DFT results

## zinc-blende InP (F-43m), interstitial C
HSE06 hybrid DFT results
closest carbon–phosphorus distance, charge state +2: 1.60 Å
closest carbon–phosphorus distance, charge state +1: 1.75 Å
closest carbon–phosphorus distance, charge state 0: 1.70 Å

## bare Ge(001)-2×1 surface, reaction Si3H8(g) → SiH(SiH3)2* + H* (dissociative adsorption) at the two atoms of one dimer (bare Ge and bare Ge), surface cell area 2.56 nm²
r2SCAN+rVV10 results
remark: not checked against measurements
precursor-state adsorption energy before reaction (negative = bound): -0.75 eV
E<sub>rxn</sub> (product vs. separated reactants): -2.05 eV

## gas-phase reaction SiFI3 → SiFI + I2
PBE0-D3(BJ) results
remark: the same calculation in ωB97M-V missed its lab check on main-group barriers
ΔH‡_298 (single step): 293.4 kJ/mol
entropy change on activation at 298 K and 1 bar, one step: 19 J/(mol K)

## alpha-quartz silicon(IV) oxide, As atom occupying a Si lattice site adjacent to a Sn atom occupying a Si lattice site (As<sub>Si</sub>–Sn<sub>Si</sub>), charge +1, atom: Sn with 4 O at 1.89 to 2.00 Å, part of the defect
HSE06 ΔSCF on r2SCAN geometries results
remark: such values missed their lab check, which had only other elements
Sn 3d core-level shift with respect to Sn_Si in the 0 charge state: 1.17 eV

## the reactant complex of the gas-phase abstraction BBr3 + SiCl3 → BBr2 + SiBrCl3, doublet
PW6B95-D3(BJ)//ωB97X-D3(BJ) results
remark: not checked against measurements
H − H(separated reactants) at 298 K: -48.9 kJ/mol

## gas-phase reaction SiH3N(CH3)2 → SiHN(CH3)2 + H2
PBE0-D3(BJ) results
imaginary-mode wavenumber at the first-order saddle point, sign dropped: 1230 cm⁻¹
shortest Si-H distance in the transition state (breaking bond): 1.523 Å
longest Si-H distance in the transition state (breaking bond): 1.685 Å
forming H–H bond length in the transition state: 1.17 Å

## gas-phase dissociation NiCl2(NMe3)⁺ (in loosely held pieces) → NiCl2⁺ + NMe3
ωB97M-V//ωB97X-D3(BJ) results
remark: not checked against measurements; a ground state's spin is unsure; spin-contaminated
energy change on dissociation at 0 K: 3.96 eV

## an O vacancy holding one H in amorphous In-Ga-Zn oxide (In:Ga:Zn = 1:4:1), charge +1, with H bonded to Ga at 1.62 Å, Zn at 1.76 Å, and 2.64 Å from the nearest O
r2SCAN meta-GGA results
remark: a learned potential made the glass; this method's wavenumbers just missed their lab check
highest harmonic wavenumber of H: 1774 cm⁻¹
Bader net charge on hydrogen: -0.47 e